Simulation summary

When LaTiNO₂ [I2₁2₁2₁] is calculated with SCAN (remark: doubtful), the hole mass (harmonic mean over directions) is 0.933 m_e.

We ran r2SCAN+rVV10 on PbSnCl₄ [P4/nmm] (remark: doubtful) and found that its hole mass (harmonic mean over directions) is 1.683 m_e.

When MgLu₂TiO₆ [P4/mmm] is calculated with PBEsol (remark: doubtful), the hole mass (harmonic mean over directions) is 1.221 m_e.

We ran PBEsol on AlNbO₄ (aluminum niobate) [P2₁] (remark: doubtful) and found that its hole mass (harmonic mean over directions) is 2.480 m_e.

When VAsO₅ (vanadyl arsenate) [P1̄] (+1% (001) biaxial strain) is calculated with GLLB-SC (remark: doubtful), the hole mass (harmonic mean over directions) is 7.816 m_e.

When Sn₂CO₆ [C222] is calculated with r2SCAN+D3(BJ)-ATM (remark: doubtful), the hole mass (harmonic mean over directions) is 5.161 m_e.

We ran AM05 on HfWO₅ [C2] (remark: doubtful) and found that its hole mass (harmonic mean over directions) is 3.273 m_e.

When LiNbO3-type zinc metagermanate (+2% (101̄0) biaxial strain) is calculated with PBE, the hole mass (harmonic mean over directions) is 2.328 m_e, the energy relative to the unstrained cell is 7.809 meV/atom and the mean in-plane stress, positive in tension is 6.324 GPa.

We ran PBE on RbPb₂O₆I [Fm3̄m] (remark: doubtful) and found that its hole mass (harmonic mean over directions) is 2.898 m_e.

When Sr₃HfTi₂O₉ [P4/mmm] ([001] axis strained uniaxially by +2.4%) is calculated with PBEsol, the hole mass (harmonic mean over directions) is 1.641 m_e, the energy relative to the unstrained cell is 6.461 meV/atom and the uniaxial stress, positive in tension is 6.876 GPa.

When Rb₂PtS₂ [Immm] ([100] axis strained uniaxially by -3.6%) is calculated with r2SCAN, the hole mass (harmonic mean over directions) is 1.476 m_e.

When cubic spinel cadmium indate (+2.25% (110) biaxial strain) is calculated with r2SCAN (remark: doubtful), the hole mass (harmonic mean over directions) is 2.124 m_e.

We ran RPBE on Li₄SrSe₂I₂ [P4/mmm] ([110] axis strained uniaxially by -1%) and found that its hole mass (harmonic mean over directions) is 0.787 m_e, its energy relative to the unstrained cell is 0.185 meV/atom and its uniaxial stress, positive in tension is -0.373 GPa.

When Pb2SeTe [Pm] (-3% biaxial strain in the (010) plane) is calculated with PBE (remark: doubtful: the gap is so narrow that the bands may be inverted), the hole mass (harmonic mean over directions) is 0.113 m_e.

We ran PBE on CdHfSi₂O₇ [C2] (-2.4% (100) biaxial strain) and found that its hole mass (harmonic mean over directions) is 1.895 m_e.

We ran PBEsol on TiO₂ (titanium dioxide) [Pnma] (shear strain of +0.75% between the [100] and [010] directions) and found that its hole mass (harmonic mean over directions) is 3.004 m_e, its energy relative to the unstrained cell is 0.079 meV/atom and its shear stress is 0.172 GPa. Experiment gives unstrained TiO2 (anatase, I41/amd) a hole mass of 0.8 m_e.

When HfGeSi₄O₁₂ [C2] (external pressure of 6 GPa) is calculated with PBEsol (remark: doubtful), the hole mass (harmonic mean over directions) is 4.308 m_e.

We ran LDA on ordered Mg₀.₅Hg₀.₅Se₀.₅Te₀.₅ [Pmm2] (in the MgMnSeTe lattice) and found that its hole mass (harmonic mean over directions) is 0.153 m_e.

We ran PBEsol on ZnInPS [R3m] and found that its hole mass (harmonic mean over directions) is 0.205 m_e, its shear modulus (Hill average) is 31.33 GPa, its Young's modulus (Hill average) is 81.52 GPa, its elastic constant C11 is 116.5 GPa and its elastic constant C12 is 46.36 GPa.

When a 2D slab of GeBi₂Te₄ (+2% uniaxial strain along the shortest lattice vector) is calculated with SCAN, the hole mass (harmonic mean over directions) is 0.528 m_e.

We ran PBE on ordered PbZr₀.₅Ti₀.₅O₃ [Pmm2] (-1.5% (001) biaxial strain) (remark: doubtful) and found that its hole mass (harmonic mean over directions) is 0.547 m_e.

We ran LDA on ordered Ga₀.₅Al₀.₅P₀.₅As₀.₅ [P3m1] (-1% (0001) biaxial strain) and found that its hole mass (harmonic mean over directions) is 0.211 m_e, its energy relative to the unstrained cell is 2.600 meV/atom and its mean in-plane stress, positive in tension is -1.950 GPa.

We ran PBE+D3(BJ) on α-gallium(III) oxide and found that its hole mass (harmonic mean over directions) is 1.406 m_e.

When SnGe7Se8 [Cm] (+1.6% biaxial strain in the (001) plane) is calculated with GLLB-SC, the hole mass (harmonic mean over directions) is 1.470 m_e.

We ran PBE on Zn2CdSe3 [Cmc21] and found that its hole mass (harmonic mean over directions) is 0.228 m_e.

When RbCdBr₃ (rubidium cadmium bromide) [P6₃mc] is calculated with PBEsol (remark: doubtful), the hole mass (harmonic mean over directions) is 0.855 m_e.

When YSc₂InN₄ [Pmm2] (+2% (001) biaxial strain) is calculated with rSCAN, the hole mass (harmonic mean over directions) is 0.386 m_e, the energy relative to the unstrained cell is 12.38 meV/atom and the mean in-plane stress, positive in tension is 8.025 GPa.

We ran r2SCAN on a 2D slab of PbS (lead(II) sulfide) and found that its hole mass (harmonic mean over directions) is 0.196 m_e.

We ran PBE on CTiO₄ [I4₁/amd] and found that its hole mass (harmonic mean over directions) is 2.008 m_e, its shear modulus (Hill average) is 113.0 GPa and its Young's modulus (Hill average) is 281.5 GPa.

When CsKHCl [P4mm] (+2.4% uniaxial strain along [001], other dimensions held) is calculated with PBEsol (remark: doubtful), the hole mass (harmonic mean over directions) is 1.132 m_e.

When BaSrHfZrO6 [F-43m] is calculated with PBEsol (remark: doubtful), the hole mass (harmonic mean over directions) is 1.217 m_e.

We ran PBE on sinoite (disilicon dinitride oxide) ([100] axis strained uniaxially by +1%) and found that its hole mass (harmonic mean over directions) is 2.148 m_e, its energy relative to the unstrained cell is 0.990 meV/atom and its uniaxial stress, positive in tension is 2.771 GPa.